Calculated properties

compound & space group & theory & shear modulus [GPa] & Young's modulus [GPa] \\
\hline
Sb2S3 & P21/c & r2SCAN+rVV10 & 14 & 34 \\
Dy4Ni2Hg5 & P2/m & r2SCAN+rVV10 & 27 & 72 \\
TiFe6Ga6 & Immm & DFT-r2SCAN & 76 & 190 \\
Ti3Ni4Al2 & I4/mmm & DFT-r2SCAN & 55 & 149 \\